DFT results

Task: estimate the rev-vdW-DF2 result for Ag2Al2La (I4/mmm, No. 139) (+3% uniaxial strain along [110]).
Answer: density of states within about 0.2 eV of the Fermi level 0.548 states/eV per atom, energy relative to the unstrained cell 3.706 meV/atom and uniaxial stress, positive in tension 1.791 GPa

Task: estimate the HSE result for ZrTa2AlC2 (P63mc).
Answer: calculated band gap 0.0 eV

Task: estimate the PET-OMAD-S (machine-learned potential) result for As2CaZn2 (P-3m1, No. 164).
Answer: mean lattice thermal conductivity at 300 K 4.040 W/(m K), lattice thermal conductivity across the c axis at 300 K 4.511 W/(m K), lattice thermal conductivity along the c axis at 300 K 3.099 W/(m K) and mean lattice thermal conductivity at 300 K with a single isotope of each element 4.076 W/(m K)

Q: What does PET-OMAD-S (machine-learned potential) give for Ag3Pt (P6_3/mmc, No. 194) (remark: without LO-TO splitting)?
A: The highest zone-center phonon is 191 cm⁻¹.

Q: What does PBEsol+DMFT give for MnNi4Pt (Cmmm, No. 65)?
A: The largest lasting moment of a d shell in the paramagnet is 3.691 μB and the largest instantaneous moment of a d shell is 3.830 μB.

Task: estimate the GGA-PBEsol result for TbGeBi (Cmcm).
Answer: density 9.854 g/cm³, mean distance to the nearest neighbour 2.935 Å, lattice constant a 4.459 Å, lattice constant b 16.08 Å, lattice constant c 4.141 Å and mean distance from the Tb site to its 12 nearest neighbours 3.286 Å

Q: What does r²SCAN give for ordered Sn0.25Si0.75 (P-3m1, No. 164) (at 6 GPa)?
A: The lowest optical phonon at the zone centre (negative if imaginary) is 47.57 cm⁻¹, the mean lattice thermal conductivity at 300 K is 46.69 W/(m K), the lattice thermal conductivity across the c axis at 300 K is 55.13 W/(m K), the lattice thermal conductivity along the c axis at 300 K is 29.80 W/(m K) and the mean lattice thermal conductivity at 300 K with a single isotope of each element is 51.80 W/(m K).

Task: estimate the r²SCAN result for Cs2K3NaH4F2 (C2) (remark: doubtful: the cell and its end members may not have kept one structure).
Answer: energy of mixing from CsNa2H2F and CsK2H2F in the Immm structure 11.67 meV/atom